formula; symmetry; system; method; average linear CTE (300–1600 K, MD with a universal MLIP) [ppm/K]
V3BC2; C2, #5; temperature: 1600; PET-MAD, by classical dynamics; 8.2